DFT results

r²SCAN+rVV10 gives the band of the skeletal bend at N bonded to two C and Hf (mixed with the skeletal bend at Hf bonded to five N; 3 modes per cell) at the reacting site after the step N-H* + Hf(NEtMe)4 → N-Hf(NEtMe)3* + HNEtMe on NH$_2$/H-terminated Si(100)-(2×1) (one of each per dimer, all NH$_2$ on the same side of the dimer row) (cell area 1.2 nm²) (remark: the product may have lower forms) a mean harmonic wavenumber weighted by IR intensity of 427 cm⁻¹ and a harmonic band position after H → D exchange of 382 cm⁻¹.